Computed values

Task: estimate the r2SCAN result for CuZr<sub>6</sub>Si<sub>8</sub>S<sub>4</sub> [Cmcm].
Answer: crystallographic density D<sub>x</sub> 5.04 g/cc, energy relative to competing phases 12 meV/atom, cohesive energy 5.66 eV/atom and density of states at the Fermi level 0.19 per eV per atom

Task: estimate the r2SCAN result for CrB<sub>2</sub>O<sub>6</sub> [Pnma].
Answer: total magnetic moment per atom 0.0 μB/atom

Q: What does r2SCAN give for stannous phosphite [Cmce]?
A: The incompressibility is 14 GPa.

Task: estimate the PBEsol result for Pt<sub>9</sub>MnK<sub>2</sub>Si<sub>5</sub> [C2].
Answer: crystallographic density D<sub>x</sub> 10.80 g/cc, energy relative to competing phases 91 meV/atom and density of states at the Fermi level 0.26 per eV per atom

Q: What does r2SCAN give for the (001) surface of Rh2In2Sn [P21/m] (slab: large)?
A: The r2SCAN-calculated hydrogen adsorption energy ΔE_H is -0.37 eV, the r2SCAN-calculated sulfur adsorption energy ΔE_S is -0.83 eV and the r²SCAN adsorption energy difference ΔE_H* − ΔE_S* is 0.46 eV.

Q: What does PBEsol give for Zn<sub>8</sub>CuCa<sub>7</sub>O<sub>16</sub> [Pmn2<sub>1</sub>]?
A: The maximum atomic magnetic moment μ<sub>max</sub> is 0.52 μ_B, the saturation magnetisation μ_0M_s is 0.00 T and the energetic preference for ferromagnetism over the lowest-lying alternative ordering is -8 meV per magnetic atom.

Q: What does r2SCAN give for In<sub>8</sub>CoSc<sub>2</sub> [P4/mmm]?
A: The average volume per atom is 22 Å³/atom.

Task: estimate the HSE06 result for Si<sub>3</sub>B<sub>2</sub>N<sub>6</sub> [I-43m].
Answer: calculated minimum vertical gap between the valence and conduction bands 5.11 eV